First-principles data

amorphous InGaZnO4 (cooled at 270 K/ps), O atom (bonded to 1 In, 1 Ga and 1 Zn; 2.85 Å from the defect) at an O vacancy holding one H (charge -1; as H on metal; the missing O was bonded to 2 In and 2 Zn; nearest metals Zn at 1.9 Å, In at 2.0 Å, In at 2.5 Å, Zn at 2.8 Å and In at 3.5 Å) / LAK on r2SCAN geometries (remark: such values missed their lab check; a learned potential made the glass; metals trap two of the electrons, and in HSE06 such forms are almost never as stable as charge +1; includes a lasting rearrangement of the glass) / C_Q (e²qQ/h) of ¹⁷O 5.29 MHz